{"formula": "orthorhombic Mn3O14RuSr6", "sg": "Amm2, no. 38", "xc": "r2SCAN+U", "mean atomic volume [Å3/atom]": 12.5}
{"formula": "Mg2NiSn2", "sg": "C2/m", "xc": "r2SCAN", "mean atomic volume [Å3/atom]": 20.7}
{"formula": "monoclinic Al7Ca3Ga4", "sg": "C2/m, no. 12", "xc": "r2SCAN", "mean atomic volume [Å3/atom]": 19.5}
{"formula": "orthorhombic Ba4BiI5", "sg": "Immm, no. 71", "xc": "r2SCAN+rVV10", "mean atomic volume [Å3/atom]": 48.3}